Compound  Symmetry  Method  Result  experiment
ZrV2O7  Pa-3  DFT-HSE06  computed band gap 4.14 eV  optical gap 2.05 eV (ceramic, 298 K, UV-vis absorption)
K₃TlF₄  Pm3̄m  DFT-r2SCAN  density 4.21 g/cm³; energy above competing phases 17 meV/atom; cohesive energy 3.67 eV/atom  -
SrLuPd  P6̄2m  r2SCAN, for the best-conducting or the mean polarisation  energy of the lowest plasmon for the best-conducting or the mean polarisation 10.65 eV  -
NaMg2Se2Cl  Cmc21  DFT-r2SCAN  magnetic moment 0.00 μB per atom  -